According to MACE-MPA-0 (machine-learned potential), La4Cu4S7O in R3m (remark: doubtful: the cell and its end members may not have kept one structure) has an energy of mixing ΔE_mix (reference states: LaCuO2 and LaCuS2, both in space group R-3m) of 55.17 meV per atom.